Computed values

C diffusion along the (11-22)[1-100] symmetric tilt grain boundary in hcp Ru by RPBE (remark: the same calculation in r2SCAN missed its lab check) → E$_{m}$(C_i) along [1-100] 1.74 eV, E$_{m}$(C_i) along [11-2-3] 1.49 eV